AlN(10-10) with 1 ML NH<sub>2</sub> atop surface Al and 1 ML H atop surface N (one per site), band of the N-H stretch of weakly hydrogen-bonded NH bonded to three Al (one mode per cell) at the reacting site after the step N-H* + HfCl4 → N-HfCl3* + HCl, 0.9 nm² cell / r2SCAN+rVV10 (remark: noisy force constants; the product may have lower forms) / Cartesian force constant between the bond's two atoms (along the bond) 37.0 eV/Å²